Calculated properties

| crystal | space group | case | method | calculated gap between filled and empty levels [eV] | net spin moment of the cell [μB] | largest spin moment on one atom [μB] |
|---|---|---|---|---|---|---|
| monoclinic K2HTiF7 | P21/m, monoclinic | bismuth at the titanium position, 1 out of 4 | RS-DDH | 4.260 | 1 | 0.205 |
| cubic Sr2AlNbO6 (strontium aluminum niobate) | Fm-3m, cubic | ruthenium at the aluminum position, 1 out of 4 | DD-RSH-CAM | 2.983 | 1 | 0.872 |